| formula | space group | method | result |
|---|---|---|---|
| tetragonal Ca2Pd3ZnGe4 | P-4m2, no. 115 | r²SCAN | nearest neighbours (Pd–Ge) 2.46 Å; nearest neighbours (Zn–Ge) 2.55 Å; nearest neighbours (Ca–Ge) 3.21 Å |
| triclinic CuMgMn4O8 | P1, no. 1 | r2SCAN+U | nearest neighbours (Mn–O) 1.89 Å; nearest neighbours (Cu–O) 1.92 Å; nearest neighbours (Mg–O) 1.95 Å |
| triclinic Al(NH3)3Cl3 | P-1, no. 2 | r2SCAN+rVV10 | nearest neighbours (N–H) 1.02 Å; nearest neighbours (Al–N) 1.98 Å; nearest neighbours (H–Cl) 2.29 Å; nearest neighbours (Al–Cl) 2.33 Å |
| monoclinic Re3P4 | C2/m, no. 12 | r²SCAN | nearest neighbours (Re–P) 2.38 Å |